Simulation summary

Q: What does PBEsol, harmonic give for SnIr2Se2S (space group Pm) (element: Sn)?
A: The single-axis r.m.s. vibration amplitude of tin at 298 K calculated with the PBEsol functional is 0.067 Å.